First-principles data

TiN (titanium mononitride) (space group #225), open-type step running in the [11-2] direction on the (111) facet with titanium termination, step one layer high on the unreconstructed (243) vicinal surface (terrace width 8.9 Å), edge termination lowest in PBEsol energy at midway μ, least-coordinated atom Ti, 3-fold, N-rich by 1 atom per period relative to bulk and terrace stoichiometry, 5-fold-coordinated N (neighbours within 2.53 Å) | DFT (PBEsol) | outward relaxation perpendicular to the vicinal surface relative to the bulk-terminated position: 0.06 Å | mean bond strain with respect to the bulk crystal: -2.1 %
Co (cobalt) (space group #194), surface step with line direction [0001] on the (10-10) plane, average over 11-fold coordinated Co atoms (cutoff 2.92 Å) on the unreconstructed (6-1-50) vicinal surface, monolayer-high steps, 13.5 Å wide terraces with closely spaced top two planes, PBEsol minimum-energy edge termination with 7-fold coordinated Co as its least coordinated atom | DFT (PBEsol) | outward relaxation perpendicular to the vicinal surface relative to the bulk-terminated position: 0.04 Å | mean bond strain with respect to the bulk crystal: -0.3 % | centre of the occupied d band (εd − EF): -2.20 eV | atomic moment μat: 1.59 Bohr magnetons
Ni (space group Fm-3m), step along [010] on the (100) surface, unreconstructed, one layer high, from the vicinal (301) surface with terraces 5.2 Å wide, for the Ni atom with 11 neighbours within 2.94 Å | DFT (PBEsol) | outward relaxation perpendicular to the vicinal surface relative to the bulk-terminated position: 0.04 Å | mean bond strain with respect to the bulk crystal: -0.5 % | centre of the occupied d band (εd − EF): -2.03 eV | atomic moment μat: 0.64 Bohr magnetons
CuPd (space group Pm-3m), (110) surface, 16.9 Å slab, relaxed in the 1×1 cell, cut between atomic planes 2.11 Å apart, with Cu and Pd outermost on both sides, for the outermost Pd atom | r2SCAN meta-GGA | out-of-plane displacement Δz from the bulk site (positive outward): -0.02 Å | lateral displacement relative to the bulk-terminated position: 0.00 Å | q_Bader: -0.25 e | closest Pd-Cu contact: 2.561 Å
HfSi2 (hafnium disilicide) (space group #63), (110) surface plane, C49 structure, axes c < a < b, 17.7 Å slab, relaxed in the 1×1 cell, cut between atomic planes 0.70 Å apart, with Si outermost on both sides, on one of the slab's two faces, for the Hf atom 1.97 Å below the outermost atom | r2SCAN meta-GGA (remark: r2SCAN probably overstates the clean faces' magnetism; may depend on the slab's thickness; the slab may have begun to change phase, so it may depend on the thickness) | out-of-plane displacement Δz from the bulk site (positive outward): -0.05 Å | lateral displacement relative to the bulk-terminated position: 0.01 Å | q_Bader: 1.45 e | closest Hf-Si contact: 2.646 Å | atomic moment μat: 0.00 Bohr magnetons
Ru (space group P63/mmc), (11-22) surface, 16.0 Å slab, relaxed in the 1×1 cell, cut between atomic planes 1.14 Å apart, for the Ru atom 2.15 Å below the outermost atom | r2SCAN meta-GGA | out-of-plane displacement Δz from the bulk site (positive outward): -0.01 Å | lateral displacement relative to the bulk-terminated position: 0.02 Å | q_Bader: 0.05 e | minimum Ru-Ru distance: 2.516 Å